Calculated properties

We ran r²SCAN on orthorhombic Co2Pd6Ni [Fmmm] and found that its density of states within about 0.2 eV of the Fermi energy is 0.789 states/eV per atom, its spin polarization ratio near the Fermi energy is -59.39 % and its largest local magnetic moment (spin contribution) is 2.240 μB.
When tetragonal Au2LiSb [P4/mmm] is calculated with r²SCAN, the density of states within about 0.2 eV of the Fermi energy is 0.364 states/eV per atom and the mean Fermi speed is 7.449 10⁵ m/s.
We ran GAM on Sr2MgHg3 [Cm] and found that its density of states within about 0.2 eV of the Fermi energy is 0.697 states/eV per atom.
We ran optPBE-vdW on ScNi2 [Fd-3m] and found that its density of states within about 0.2 eV of the Fermi energy is 0.749 states/eV per atom, its shear modulus (VRH average) is 58.03 GPa, its Young's modulus (Voigt–Reuss–Hill average) is 152.8 GPa, its second-order elastic constant C11 is 194.1 GPa, its second-order elastic constant C12 is 111.1 GPa and its second-order elastic constant C44 is 72.63 GPa.
We ran BEEF-vdW on Ti2Zr2O [P4/mmm] and found that its density of states within about 0.2 eV of the Fermi energy is 1.156 states/eV per atom, its shear modulus (VRH average) is 64.53 GPa, its Young's modulus (Voigt–Reuss–Hill average) is 167.1 GPa, its second-order elastic constant C11 is 223.0 GPa, its second-order elastic constant C12 is 78.14 GPa and its second-order elastic constant C13 is 102.2 GPa.
We ran WC on monoclinic Pd2PtSn4 [C2/m] and found that its density of states within about 0.2 eV of the Fermi energy is 0.381 states/eV per atom.
When orthorhombic SrMg2Hg6 [Immm] (biaxially strained by +3.6% in the (001) plane) is calculated with r2SCAN+SOC, the density of states within about 0.2 eV of the Fermi energy is 0.334 states/eV per atom.
When Cu2Te [C2/m] is calculated with vdW-DF3-opt2, the density of states within about 0.2 eV of the Fermi energy is 0.247 states/eV per atom.